Simulation summary

PBE gives orthorhombic ScH2 (#64) a formation energy of -0.51 eV per atom. In the lab, ScH2 (Fm-3m) shows a formation enthalpy of -48 kcal/mol (from dissociation pressures).

r2SCAN+U predicts that rhombohedral MnFeO3 (#146) has a formation energy of -1.80 eV per atom.

r2SCAN+D4 predicts that PNH3Cl3 (P21/m) has a formation energy of -0.59 eV per atom.

HSE06 predicts that BeSiP2 (I-42d) has a formation energy of -0.46 eV per atom.

PBE gives orthorhombic SmRu2SiN (#63) a formation energy of -0.76 eV per atom.

r2SCAN gives PdAu2Bi3 (R3m) a formation energy of -0.05 eV per atom.

r2SCAN predicts that trigonal SrBiRuO6 (#162) has a formation energy of -1.55 eV per atom.

r2SCAN predicts that orthorhombic ScIrSi (#62) has a formation energy of -1.23 eV per atom.

r2SCAN+rVV10 gives monoclinic Ce2(CN2)N2 (#12) (NSP calculation) a formation energy of -1.20 eV per atom.

r2SCAN+rVV10 predicts that orthorhombic CaBiO2I (#38) has a formation energy of -1.99 eV per atom.

r2SCAN predicts that tetragonal Sr2MnO3F (#129) has a formation energy of -3.01 eV per atom.

r2SCAN predicts that tetragonal BeHF (#119) has a formation energy of -1.74 eV per atom.

PBE predicts that CeV2Si2N (P4/mmm) has a formation energy of -0.89 eV per atom.

optB86b-vdW predicts that Lu2Se3 (C2/m) has a formation energy of -1.83 eV per atom.

r2SCAN gives cubic perovskite TlCrF3 a formation energy of -2.40 eV per atom.

r2SCAN predicts that Zr4IrTe3 (P-6m2) has a formation energy of -0.91 eV per atom.